Computed values

Within MACE-MPA-0 (machine-learned potential), Nb5CN4 (P-6m2) is found to have a bulk modulus of 360 GPa. CrAl5La3O14 (C2) was studied in r²SCAN, where its largest spin moment on one atom equals 2.060 μB.